First-principles data

compound; symmetry; system; method; remark; E_f [eV]
Ti2HfCN2; Imm2; neutral N vacancy (site 2 of 2), 30-atom cell, from the pure elements; r2SCAN meta-GGA; -; 3.17
orthorhombic tantalum(V) oxide (Ta2O5); Cmmm; neutral O-site vacancy (VO) (site 2 of 3), Ta-rich case, periodic cell with 28 atoms; DFT (PBE); -; 1.78
K3CO3F; R-3c; neutral F vacancy, 32-atom cell, from the pure elements; SevenNet-0 (machine-learned potential); -; 5.10
trigonal YSc2N3; P-3m1; neutral Y antisite on the Sc site (YSc) (site 2 of 3), 36-atom host supercell, chemical potentials taken from the elemental phases; optB86b-vdW; doubtful: it includes the strain energy of another functional's geometry; 0.52
SnGeSi4; Imm2; neutral Sn-on-Ge antisite, 30-atom cell, from the pure elements; revPBE; doubtful: it includes the strain energy of another functional's geometry; 0.40
rhombohedral HgZnS2; R3m; neutral S-site vacancy (VS) (next to 4 Zn), 32-atom host supercell, chemical potentials taken from the elemental phases; optB88-vdW; doubtful: it includes the strain energy of another functional's geometry; 3.78
cubic wolfram (W); Im-3m; neutral native W interstitial (W_i), 32-atom host supercell, chemical potentials taken from the elemental phases; DFT (PBEsol); -; 12.91
tetragonal IrCoAl2; P4/mmm; neutral Co-site vacancy (VCo), 32-atom host supercell, chemical potentials taken from the elemental phases; PET-OMat-S (machine-learned potential); -; 1.17